DFT results

amorphous Al2O3 with 7.2 OH/nm², reaction OctSH → C8H17S* + H* (by S-H scission; OctSH = 1-octanethiol), 2.22 nm² cell, gas at 10 Pa / transition-state theory on rev-vdW-DF2//r2SCAN+rVV10 (remark: this method missed its lab check on sticking probabilities; one patch of a glass that a learned potential made; the product can fall back, so it assumes a further step that takes 1 s; the slab has a lower form; with estimated vibrations) / log10 of the net rate per site in s⁻¹, ignoring competing reactions (150 °C) -9.6 / log10 of the net rate per site in s⁻¹, ignoring competing reactions (250 °C) -10.9 / log10 of the net rate per site in s⁻¹, ignoring competing reactions (350 °C) -11.8 / log10 of the net rate per site in s⁻¹, ignoring competing reactions (450 °C) -12.4